First-principles data

formula & space group & case & functional & remark & result \\
\hline
calcium platinum gold nitride Ca$_2$PtAuN & P4/mmm & phosphorus-for-nitrogen substitution (PN), on 1 of 8 sublattice sites & HSE03 & - & near-Fermi-level density of states (DOS, window half-width ≈ 0.4 eV) 0.389 states/eV per atom \\
Rh$_5$SiGe$_2$ & Pmc2$_1$ & - & MACE-MPA-0 (machine-learned potential) & - & G$_{VRH}$ 73.32 GPa; Young's modulus (Voigt–Reuss–Hill average) 195.8 GPa; max. Γ phonon freq. (computed cell) 324.3 cm⁻¹; alloy formation enthalpy from the Pbam parent compounds Rh$_5$Si$_3$ and Rh$_5$Ge$_3$ 10.23 meV atom⁻¹; ν$_H$ 0.335; polycrystalline longitudinal elastic wave velocity v$_l$ 5.405 km/s \\
Rb3Na2AuSb2 & R-3m & (11-20) surface, 11.5 Å film & DFT-HSE06 & - & electron affinity χ 2.01 eV \\
calcium cadmium germanide CaCdGe & P4/nmm & - & DFT-PBEsol & - & near-Fermi-level density of states (DOS, window half-width ≈ 0.4 eV) 0.270 states/eV per atom \\
HfCoNiSi3 & R3m & Pt substituting for Ni, 1 in 4 & DFT-r2SCAN & - & ΔE$_{sub}$ -0.64 eV \\
orthorhombic perovskite CoNaF$_3$ & - & (100)-oriented surface, 11.2 Å thick layer & DFT-r2SCAN & not the ground state & electron affinity χ 3.86 eV \\
tantalum molybdenum carbide Ta$_4$MoC$_4$ & I4/m & - & PET-OMAD-S (machine-learned potential) & - & bulk modulus B 274 GPa \\
intermetallic CoCu$_3$In$_6$ & P3m1 & (11$\bar{2}$0)-oriented surface, 6.7 Å thick layer & DFT-HSE06 & - & theoretical band gap 0.00 eV \\
hafnium niobium vanadium nitride Hf$_2$NbVN$_4$ & Cm & (010)-oriented surface, 6.2 Å thick layer & r2SCAN+rVV10 & - & E$_{vac}$ − E$_F$ 3.55 eV \\
Mg2Cd2TeSe3 & C2 & - & DFT-r2SCAN & - & mean atomic volume 29.1 Å³ per atom \\
HgPb2Br4 & C2/m & - & DFT-r2SCAN & - & m$_h$* (harmonic average over directions) 0.475 mₑ \\
Pt$_2$Sn$_2$S$_7$Te & Cm & neutral sulfur vacancy defect (VS) (site 5 of 5), 24-atom supercell, referenced to the pure elements & DFT-HSE06 & - & formation energy 2.13 eV \\
intermetallic NiAg$_4$Al$_5$ & Pm & - & DFT-PBEsol & - & near-Fermi-level density of states (DOS, window half-width ≈ 0.4 eV) 0.275 states/eV per atom \\
TiSi2-type Al$_2$Ru & - & calcium-for-ruthenium substitution (CaRu), on 1 of 8 sublattice sites & DFT (LDA) & - & theoretical energy of the lowest unoccupied state relative to the highest occupied state 0.000 eV \\
intermetallic Ti$_2$Ag & I4/mmm & (100)-oriented surface, 5.8 Å thick layer & DFT-PBEsol & - & E$_{vac}$ − E$_F$ 3.72 eV \\
magnesium vanadium chloride MgV$_2$Cl$_6$ & C2/m & atomically thin sheet, 1-layer & PBEsol+DMFT & not the ground state & theoretical band gap 3.23 eV \\
intermetallic Y$_3$ScIn$_4$ & P4/mmm & (110)-oriented surface, 10.3 Å thick layer & MACE-MPA-0 (machine-learned potential) & - & surface formation energy 0.90 J m⁻² \\
triclinic NbBiO$_4$ & - & hafnium-for-niobium substitution (HfNb) (site 2 of 2), on 1 of 4 sublattice sites & DFT-HSE06 & doubtful: it includes the strain energy of another functional's geometry & ΔE$_{sub}$ 0.24 eV \\
Nb4MoGe3 & I4/mcm & (101) surface, 9.0 Å film & DFT-r2SCAN & - & E$_{vac}$ − E$_F$ 4.13 eV \\
intermetallic WCr$_4$Al & F$\bar{4}$3m & cobalt-for-chromium substitution (CoCr), on 1 of 16 sublattice sites & SCAN & doubtful: it includes the strain energy of another functional's geometry & ΔE$_{sub}$ 0.53 eV \\
Zr$_7$C$_2$N$_5$ & C2/m & neutral nitrogen-on-carbon antisite defect (NC), periodic cell with 42 atoms & DFT-PBEsol & - & near-Fermi-level density of states (DOS, window half-width ≈ 0.4 eV) 0.289 states/eV per atom \\
Co$_4$Ta$_3$Ge$_2$Si$_2$ & Immm & - & r2SCAN+rVV10 & - & theoretical band gap 0.00 eV \\
La2YLuO4Te2 & Amm2 & - & SevenNet-l3i5 (machine-learned potential) & - & mean atomic volume 20.8 Å³ per atom \\
CaMnCl6 & - & Mn(Cl)^{×} in a sheet, supercell of 32 atoms & HISS & doubtful: a label or description may not fit the structure that was computed & ionisation energy 8.46 eV \\
SrO2 & - & (100) film, about 10 Å thick, with Se for the outermost O & DFT-HSE06 & - & theoretical E$_g$ (direct) 2.655 eV \\
intermetallic MgLaGa$_2$Al & I$\bar{4}$m2 & neutral aluminum-on-magnesium antisite defect (AlMg), periodic cell with 25 atoms & DFT-r2SCAN & - & average outward relaxation of the first-neighbor shell around the defect -0.057 angstrom; maximum host-atom displacement 0.060 angstrom \\
monoclinic Cu$_2$SiS$_3$ & - & (010)-oriented surface, 11.0 Å thick layer & DFT-PBEsol & - & ionisation energy 5.29 eV \\
CaH$_2$O$_2$-II & - & neutral oxygen vacancy defect (VO) (5-fold site), 40-atom supercell, referenced to the pure elements & r2SCAN+D3(BJ) & doubtful: it includes the strain energy of another functional's geometry & formation energy 4.31 eV \\
intermetallic MgHfNi$_2$Bi$_2$ & Fdd2 & neutral hafnium interstitial (Hf$_{i}$), periodic cell with 24 atoms & DFT-r2SCAN & - & maximum host-atom displacement 0.239 angstrom \\
Y4In2O9 & Cm & - & DFT-r2SCAN & - & mean nearest-neighbour (NN) distance of yttrium for a coordination number of 6 2.306 angstrom; mean nearest-neighbour (NN) distance of indium for a coordination number of 6 2.253 angstrom \\
Zr$_2$N$_2$O & C2/m & (010)-oriented surface, 4.3 Å thick layer & DFT-PBEsol & - & theoretical band gap 2.31 eV \\
titanium tungsten silicide TiW$_4$Si$_{10}$ & I4/mmm & - & DFT-PBEsol & - & formation energy from the elements -0.47 eV/atom \\